Simulation summary

When Co10Ta3V3 (Imm2, no. 44) is calculated with hybrid DFT (HSE06), the electronic DOS in a window of about ±0.4 eV centered on the Fermi energy is 0.436 states/eV per atom.

When Mg3S2Se (Cc) is calculated with HISS, the calculated band gap is 4.6 eV.

We ran hybrid DFT (HSE06) on a (10-10)-oriented surface of Rh2RuZr3 (P-3m1, no. 164) (4.0 Å film) (remark: doubtful: it includes the strain energy of another functional's geometry) and found that its surface energy γ is 1.9 J/m^2.

When HfSn2S4Se2 (C2/m) is calculated with HSE12s, the calculated band gap is 1.3 eV.

When lithium incorporated on the tungsten sublattice (Li_{W}) in 2H-Se2W (P63/mmc, no. 194) (1 in 18) is calculated with PET-OMat-S+D3(BJ) (machine-learned potential), the energy of substitution is 1.8 eV.

When Sb substituting for Te in Te (Pm-3m) (1 in 64) is calculated with DFT (PBEsol), the electronic DOS in a window of about ±0.4 eV centered on the Fermi energy is 0.579 states/eV per atom.

We ran BEEF-vdW on a (001)-oriented surface of BaHfSe3 (Cmcm, no. 63) (10.4 Å film) (remark: doubtful: it includes the strain energy of another functional's geometry) and found that its surface energy γ is 0.4 J/m^2.

We ran PET-OMAD-S+D3(BJ) (machine-learned potential) on BGaInP3 (Cm, no. 8) (remark: without LO-TO splitting) and found that its maximum zone-center phonon frequency (no LO-TO splitting) is 708 1/cm.

When IrNiPt2Sc2 (C2/m, no. 12) is calculated with DFT (r2SCAN), the formation enthalpy is -0.9 eV per atom.

We ran DFT (r2SCAN) on B2CRh2Y (I4/mmm, no. 139) and found that its calculated band gap is 0.0 eV.

We ran SCAN on neutral antisite boron on the antimony sublattice (B_{Sb}) (site 2 of 3) in AsB6P2Sb3 (P3m1, no. 156) (48-atom cell, from the pure elements) (remark: doubtful: it includes the strain energy of another functional's geometry) and found that its defect formation energy is 1.3 eV.

We ran DFT (r2SCAN) on Y3PTe2 (P-3m1) and found that its length of lattice vector a is 4.189 Å, its unit-cell edge length c is 10.70 Å, its ρ is 5.649 g/cc, its ⟨d_NN⟩ is 2.937 Å and its shortest interatomic distance is 2.809 Å.